{"formula": "pristine α-Al2O3(0001)", "case": "surface Al atom (bonded to 3 O, and to N of the adsorbate; 0.3 Å above the adsorbate-free surface's top heavy atom; one of 2 alike) beside intact adsorbed ZrCp(NMe2)3, adsorption density 0.73 nm⁻²", "xc": "r²SCAN+rVV10", "remark": "partly dissociated, with a bond stretched by over 18%; at best metastable, as a reacted form is lower", "shortest bond length Al-O [Å]": 1.69, "longest bond length Al-O [Å]": 1.79, "bond length Al-N (to the adsorbate) [Å]": 1.91}